[r2SCAN+rVV10] initially bare tetragonal SrTiO3(001), TiO2-ended, after adsorbing 7.4 HBr per nm², 1.21 nm² cell (remark: a rebuilt layer, which a real surface needn't reach): average backbond length to O before the modification for surface Ti bound to 1 of the added Br (intact backbonds only) = 1.929 Å, average backbond length to O after the modification for surface Ti bound to 1 of the added Br (intact backbonds only) = 1.984 Å